- amorphous InGaZnO4, H atom (neighbours Ga at 1.62 Å (which has 3 O), In at 2.21 Å (5 O); nearest O at 2.58 and 2.96 Å) at an O vacancy holding two H (charge +2; as one H on metal and a hydroxyl; the missing O was bonded to 2 In and 1 Ga; nearest metals Ga at 1.8 Å, In at 2.1 Å, In at 3.0 Å, Ga at 3.7 Å and Ga at 3.7 Å): DFT-r2SCAN (remark: such values missed their lab check, which had only other elements; a learned potential made the glass) quadrupole coupling C_Q of ²H 0.059 MHz, field-gradient asymmetry η 0.35